Computed values

orthorhombic CuCl$_2$ in Pnnm (-3% equibiaxial strain in (010)) was studied in rev-vdW-DF2, where its maximum distance from Cu to its first-shell neighbors equals 2.253 Å and its (010) out-of-plane strain equals 2.899 %.

Within DFT-LDA, Ge5S3Se7 in P3m1 is found to have a formation energy of -0.19 eV atom⁻¹.

Within PET-MAD-S 1.6 (machine-learned potential), hexagonal K$_6$ZnTe$_4$ in P6$_3$mc (-1% equibiaxial strain in (0001)) is found to have an energy relative to the unstrained structure of 0.630 meV atom⁻¹ and a direction-averaged in-plane stress σ$_{ip}$ (positive for tension) of -0.276 GPa.

trigonal Bi$_2$Se in P-3m1 (+1% equibiaxial strain in (10-10)) was studied in DFT (PBE), where its direction-averaged in-plane stress σ$_{ip}$ (positive for tension) equals 0.476 GPa.